hexagonal AlGaMo₄C₂ (P6̄m2, hexagonal) by DFT (PBE) => DOS near E_F (about ±0.2 eV) 0.543 states/eV per atom
monoclinic NiFe₂ (C2/m, monoclinic), -0.5% biaxial strain parallel to (001) by MEAM (force field) => atomic volume 11.6 Å^3/atom
monoclinic Bi₃AsSeTe₅ (Cm, monoclinic) by PET-OMAD-S (machine-learned potential) => isotropic shear modulus μ (Hill approximation) 19.85 GPa, Young's modulus (Voigt–Reuss–Hill average) 50.48 GPa, Poisson's ratio ν_H in the Hill approximation 0.271, longitudinal wave velocity of the polycrystalline aggregate 2.879 km/s, shear sound speed (polycrystalline) 1.613 km/s, elastic-constant Debye temperature T_D 170.4 K
rhombohedral PbAs₂S₂Te₂ (R3̄m, rhombohedral) by DFT-LDA (remark: without LO-TO splitting) => highest phonon wavenumber at q = 0 (without LO–TO splitting) 256 cm⁻¹